Simulation summary

r2SCAN run on ThRu₂Be₃ [P6/mmm] finished: magnetic moment per atom = 0.07 μB/atom
r2SCAN run on Cs₂Cd₃Te₄ [Ibam] finished: volumetric mass density = 5.21 g/cm^3, energy relative to competing phases = -26 meV/atom, cohesive energy per atom = 2.41 eV atom⁻¹; vs experiment: Cs2Cd3Te4 (phase not stated): density 5.54 g/cm³